Task: estimate the RPBE on r2SCAN geometries result for Ag in solid solution in MoC (P-6m2) (chemical potentials bounded by the elemental phases or spontaneous vacancy formation, competing compounds not considered) (remark: the same calculation in r2SCAN missed its lab check; this route is in doubt).
Answer: Mo-rich equilibrium activation enthalpy of diffusion via V_C, with its most stable site as the zero of energy 6.73 eV and C-rich equilibrium activation enthalpy of diffusion via V_C, with its most stable site as the zero of energy 7.84 eV

Q: What does optB86b-vdW on r2SCAN geometries give for dissolved Pd in TiC (Fm-3m) (rich limits set by the pure elements or spontaneous vacancies, ignoring other compounds) (remark: the same calculation in r2SCAN missed its lab check)?
A: The Ti-rich equilibrium activation enthalpy of diffusion via V_C, with its most stable site as the zero of energy is 2.58 eV and the C-rich equilibrium activation enthalpy of diffusion via V_C, with its most stable site as the zero of energy is 4.85 eV.

Task: estimate the optB86b-vdW on r2SCAN geometries result for Sb in solid solution in HfC (Fm-3m) (chemical potentials bounded by the elemental phases or spontaneous vacancy formation, competing compounds not considered) (remark: the same calculation in r2SCAN missed its lab check).
Answer: Hf-rich equilibrium activation enthalpy of diffusion via V_C, with its most stable site as the zero of energy 3.72 eV and C-rich equilibrium activation enthalpy of diffusion via V_C, with its most stable site as the zero of energy 6.48 eV

Q: What does PBEsol on r2SCAN geometries give for Pd in solid solution in TaC (Fm-3m) (chemical potentials bounded by the elemental phases or spontaneous vacancy formation, competing compounds not considered) (remark: the same calculation in r2SCAN missed its lab check)?
A: The Ta-rich equilibrium activation enthalpy of diffusion via V_C, with its most stable site as the zero of energy is 3.08 eV and the C-rich equilibrium activation enthalpy of diffusion via V_C, with its most stable site as the zero of energy is 3.99 eV.